Compound & Symmetry & Case & Method & Remark & Result \\
\hline
La$_6$Ge$_3$S$_{14}$ & P3 & n-type carriers & HSE06 with spin–orbit coupling & - & Seebeck coefficient at 600 K and a carrier concentration of 1e+18 cm⁻³ -595 μV/K; Seebeck coefficient at 600 K and a carrier concentration of 1e+19 cm⁻³ -397 μV/K; Seebeck coefficient at 600 K and a carrier concentration of 1e+20 cm⁻³ -204 μV/K; Seebeck coefficient at 600 K and a carrier concentration of 1e+21 cm⁻³ -47 μV/K \\
Cu$_2$HgSiTe$_3$Se & Cm & p-type transport & HSE06 with spin–orbit coupling & - & Seebeck coefficient at 600 K and a carrier concentration of 1e+18 cm⁻³ 490 μV/K; Seebeck coefficient at 600 K and a carrier concentration of 1e+19 cm⁻³ 305 μV/K; Seebeck coefficient at 600 K and a carrier concentration of 1e+20 cm⁻³ 158 μV/K; Seebeck coefficient at 600 K and a carrier concentration of 1e+21 cm⁻³ 72 μV/K \\
Ag2VO2(AsO4) & P-1 & electrons & r2SCAN with spin–orbit coupling & - & Seebeck coefficient at 600 K and a carrier concentration of 1e+18 cm⁻³ -755 μV/K; Seebeck coefficient at 600 K and a carrier concentration of 1e+19 cm⁻³ -556 μV/K; Seebeck coefficient at 600 K and a carrier concentration of 1e+20 cm⁻³ -358 μV/K; Seebeck coefficient at 600 K and a carrier concentration of 1e+21 cm⁻³ -155 μV/K \\
BaCu$_2$P$_2$S$_6$ & P$\bar{1}$ & n-type carriers & r2SCAN with spin–orbit coupling & - & Seebeck coefficient at 600 K and a carrier concentration of 1e+18 cm⁻³ -665 μV/K; Seebeck coefficient at 600 K and a carrier concentration of 1e+19 cm⁻³ -467 μV/K; Seebeck coefficient at 600 K and a carrier concentration of 1e+20 cm⁻³ -273 μV/K; Seebeck coefficient at 600 K and a carrier concentration of 1e+21 cm⁻³ -99 μV/K \\
AgCd$_2$AlS$_4$ & I$\bar{4}$2m & p-type transport & r2SCAN with spin–orbit coupling & - & Seebeck coefficient at 600 K and a carrier concentration of 1e+18 cm⁻³ 797 μV/K; Seebeck coefficient at 600 K and a carrier concentration of 1e+19 cm⁻³ 599 μV/K; Seebeck coefficient at 600 K and a carrier concentration of 1e+20 cm⁻³ 401 μV/K; Seebeck coefficient at 600 K and a carrier concentration of 1e+21 cm⁻³ 202 μV/K \\
WAl$_5$ & P6$_3$22 & n-type carriers & r2SCAN with spin–orbit coupling & The undoped crystal's own electrons and holes change the coefficient by 10 μV/K or more up to 10²¹ per cm³ at 300 K, up to 10²¹ at 600 K and up to 10²¹ at 900 K, and the second set's often at heavier doping and lower temperature too. Those values hang on the overlap, and on giving electrons and holes the same relaxation time. HSE06 gives these bands no gap & Seebeck coefficient at 600 K and a carrier concentration of 1e+18 cm⁻³ -3 μV/K; Seebeck coefficient at 600 K and a carrier concentration of 1e+19 cm⁻³ -3 μV/K; Seebeck coefficient at 600 K and a carrier concentration of 1e+20 cm⁻³ -3 μV/K; Seebeck coefficient at 600 K and a carrier concentration of 1e+21 cm⁻³ -3 μV/K \\
Ag$_3$P$_{11}$ & Cm & p-type transport & HSE06 with spin–orbit coupling & - & Seebeck coefficient at 600 K and a carrier concentration of 1e+18 cm⁻³ 474 μV/K; Seebeck coefficient at 600 K and a carrier concentration of 1e+19 cm⁻³ 280 μV/K; Seebeck coefficient at 600 K and a carrier concentration of 1e+20 cm⁻³ 116 μV/K; Seebeck coefficient at 600 K and a carrier concentration of 1e+21 cm⁻³ 50 μV/K \\
Ba$_2$Pd(PO$_4$)$_2$ & C2/m & n-type carriers & HSE06 with spin–orbit coupling & - & Seebeck coefficient at 600 K and a carrier concentration of 1e+18 cm⁻³ -749 μV/K; Seebeck coefficient at 600 K and a carrier concentration of 1e+19 cm⁻³ -551 μV/K; Seebeck coefficient at 600 K and a carrier concentration of 1e+20 cm⁻³ -352 μV/K; Seebeck coefficient at 600 K and a carrier concentration of 1e+21 cm⁻³ -143 μV/K \\
W$_2$MoSe$_4$S$_2$ & P3m1 & p-type transport & HSE06 with spin–orbit coupling & - & Seebeck coefficient at 600 K and a carrier concentration of 1e+18 cm⁻³ 499 μV/K; Seebeck coefficient at 600 K and a carrier concentration of 1e+19 cm⁻³ 303 μV/K; Seebeck coefficient at 600 K and a carrier concentration of 1e+20 cm⁻³ 130 μV/K; Seebeck coefficient at 600 K and a carrier concentration of 1e+21 cm⁻³ 59 μV/K \\
SrSb$_2$ & P2$_1$/m & p-type transport & r2SCAN with spin–orbit coupling & The undoped crystal's own electrons and holes change the coefficient by 10 μV/K or more up to 10¹⁹ per cm³ at 300 K, up to 10²⁰ at 600 K and up to 10²⁰ at 900 K, and the second set's often at heavier doping and lower temperature too. Those values, of which some even have their sign reversed, hang on the gap, and on giving electrons and holes the same relaxation time. r2SCAN usually makes a gap too narrow. HSE06 gives these bands a gap of 0.07 eV & Seebeck coefficient at 600 K and a carrier concentration of 1e+18 cm⁻³ -35 μV/K; Seebeck coefficient at 600 K and a carrier concentration of 1e+19 cm⁻³ -13 μV/K; Seebeck coefficient at 600 K and a carrier concentration of 1e+20 cm⁻³ 107 μV/K; Seebeck coefficient at 600 K and a carrier concentration of 1e+21 cm⁻³ 48 μV/K \\
Sr$_3$In(BO$_3$)$_3$ & R$\bar{3}$ & n-type carriers & HSE06 with spin–orbit coupling & - & Seebeck coefficient at 600 K and a carrier concentration of 1e+18 cm⁻³ -514 μV/K; Seebeck coefficient at 600 K and a carrier concentration of 1e+19 cm⁻³ -318 μV/K; Seebeck coefficient at 600 K and a carrier concentration of 1e+20 cm⁻³ -140 μV/K; Seebeck coefficient at 600 K and a carrier concentration of 1e+21 cm⁻³ -31 μV/K \\
ZnSc$_2$S$_4$ thiospinel & - & p-type transport & HSE06 with spin–orbit coupling & - & Seebeck coefficient at 600 K and a carrier concentration of 1e+18 cm⁻³ 639 μV/K; Seebeck coefficient at 600 K and a carrier concentration of 1e+19 cm⁻³ 442 μV/K; Seebeck coefficient at 600 K and a carrier concentration of 1e+20 cm⁻³ 253 μV/K; Seebeck coefficient at 600 K and a carrier concentration of 1e+21 cm⁻³ 101 μV/K \\
zinc-blende beryllium selenide & - & p-type transport & r2SCAN with spin–orbit coupling & - & Seebeck coefficient at 600 K and a carrier concentration of 1e+18 cm⁻³ 594 μV/K; Seebeck coefficient at 600 K and a carrier concentration of 1e+19 cm⁻³ 397 μV/K; Seebeck coefficient at 600 K and a carrier concentration of 1e+20 cm⁻³ 212 μV/K; Seebeck coefficient at 600 K and a carrier concentration of 1e+21 cm⁻³ 84 μV/K \\
BiAsSe$_3$ & R3m & p-type transport & HSE06 with spin–orbit coupling & - & Seebeck coefficient at 600 K and a carrier concentration of 1e+18 cm⁻³ 472 μV/K; Seebeck coefficient at 600 K and a carrier concentration of 1e+19 cm⁻³ 424 μV/K; Seebeck coefficient at 600 K and a carrier concentration of 1e+20 cm⁻³ 242 μV/K; Seebeck coefficient at 600 K and a carrier concentration of 1e+21 cm⁻³ 85 μV/K \\
alpha-CaAlF5 & C2/c & electrons & HSE06 with spin–orbit coupling & - & Seebeck coefficient at 600 K and a carrier concentration of 1e+18 cm⁻³ -511 μV/K; Seebeck coefficient at 600 K and a carrier concentration of 1e+19 cm⁻³ -315 μV/K; Seebeck coefficient at 600 K and a carrier concentration of 1e+20 cm⁻³ -136 μV/K \\
LaBiO3 & R-3 & electrons & r2SCAN with spin–orbit coupling & - & Seebeck coefficient at 600 K and a carrier concentration of 1e+18 cm⁻³ -623 μV/K; Seebeck coefficient at 600 K and a carrier concentration of 1e+19 cm⁻³ -426 μV/K; Seebeck coefficient at 600 K and a carrier concentration of 1e+20 cm⁻³ -242 μV/K; Seebeck coefficient at 600 K and a carrier concentration of 1e+21 cm⁻³ -116 μV/K \\
Tl$_3$SbS$_3$ & R3m & n-type carriers & r2SCAN with spin–orbit coupling & - & Seebeck coefficient at 600 K and a carrier concentration of 1e+18 cm⁻³ -580 μV/K; Seebeck coefficient at 600 K and a carrier concentration of 1e+19 cm⁻³ -383 μV/K; Seebeck coefficient at 600 K and a carrier concentration of 1e+20 cm⁻³ -200 μV/K; Seebeck coefficient at 600 K and a carrier concentration of 1e+21 cm⁻³ -70 μV/K \\
SrH$_4$P$_2$O$_6$ & P$\bar{1}$ & p-type transport & r2SCAN with spin–orbit coupling & The holes are so heavy that they may hop rather than move in bands, which the calculation assumes & Seebeck coefficient at 600 K and a carrier concentration of 1e+18 cm⁻³ 823 μV/K; Seebeck coefficient at 600 K and a carrier concentration of 1e+19 cm⁻³ 625 μV/K; Seebeck coefficient at 600 K and a carrier concentration of 1e+20 cm⁻³ 426 μV/K; Seebeck coefficient at 600 K and a carrier concentration of 1e+21 cm⁻³ 227 μV/K \\
MgBeSe$_2$ & I$\bar{4}$2d & p-type transport & HSE06 with spin–orbit coupling & - & Seebeck coefficient at 600 K and a carrier concentration of 1e+18 cm⁻³ 640 μV/K; Seebeck coefficient at 600 K and a carrier concentration of 1e+19 cm⁻³ 443 μV/K; Seebeck coefficient at 600 K and a carrier concentration of 1e+20 cm⁻³ 254 μV/K; Seebeck coefficient at 600 K and a carrier concentration of 1e+21 cm⁻³ 105 μV/K \\
Na3Rh(NO2)6 & R-3m & holes & r2SCAN with spin–orbit coupling & - & Seebeck coefficient at 600 K and a carrier concentration of 1e+18 cm⁻³ 787 μV/K; Seebeck coefficient at 600 K and a carrier concentration of 1e+19 cm⁻³ 589 μV/K; Seebeck coefficient at 600 K and a carrier concentration of 1e+20 cm⁻³ 390 μV/K; Seebeck coefficient at 600 K and a carrier concentration of 1e+21 cm⁻³ 189 μV/K \\
GaNbO4 & C2/m & electrons & r2SCAN with spin–orbit coupling & - & Seebeck coefficient at 600 K and a carrier concentration of 1e+18 cm⁻³ -742 μV/K; Seebeck coefficient at 600 K and a carrier concentration of 1e+19 cm⁻³ -543 μV/K; Seebeck coefficient at 600 K and a carrier concentration of 1e+20 cm⁻³ -346 μV/K; Seebeck coefficient at 600 K and a carrier concentration of 1e+21 cm⁻³ -160 μV/K \\
Sc$_2$WO$_6$ & P4$_2$/mnm & n-type carriers & HSE06 with spin–orbit coupling & - & Seebeck coefficient at 600 K and a carrier concentration of 1e+18 cm⁻³ -722 μV/K; Seebeck coefficient at 600 K and a carrier concentration of 1e+19 cm⁻³ -524 μV/K; Seebeck coefficient at 600 K and a carrier concentration of 1e+20 cm⁻³ -326 μV/K; Seebeck coefficient at 600 K and a carrier concentration of 1e+21 cm⁻³ -133 μV/K \\
HgP2 & P63/mmc & electrons & r2SCAN with spin–orbit coupling & The undoped crystal's own electrons and holes change the coefficient by 10 μV/K or more up to 10¹⁹ per cm³ at 600 K and up to 10¹⁹ at 900 K, and the second set's often at heavier doping and lower temperature too. Those values hang on the gap, and on giving electrons and holes the same relaxation time. r2SCAN usually makes a gap too narrow. HSE06 gives these bands a gap of 0.27 eV & Seebeck coefficient at 600 K and a carrier concentration of 1e+18 cm⁻³ -268 μV/K; Seebeck coefficient at 600 K and a carrier concentration of 1e+19 cm⁻³ -401 μV/K; Seebeck coefficient at 600 K and a carrier concentration of 1e+20 cm⁻³ -226 μV/K; Seebeck coefficient at 600 K and a carrier concentration of 1e+21 cm⁻³ -79 μV/K \\
Sc2TeSe2 & Immm & electrons & HSE06 with spin–orbit coupling & - & Seebeck coefficient at 600 K and a carrier concentration of 1e+18 cm⁻³ -629 μV/K; Seebeck coefficient at 600 K and a carrier concentration of 1e+19 cm⁻³ -432 μV/K; Seebeck coefficient at 600 K and a carrier concentration of 1e+20 cm⁻³ -243 μV/K; Seebeck coefficient at 600 K and a carrier concentration of 1e+21 cm⁻³ -86 μV/K \\